DFT-r2SCAN predicts that a neutral arsenic antisite on the gallium site (next to 2 N) in monoclinic As4B5Ga3N4 (#8) (supercell size: 32 atoms) has a DOS near E_F (about ±0.4 eV) of 0.084 states/eV per atom.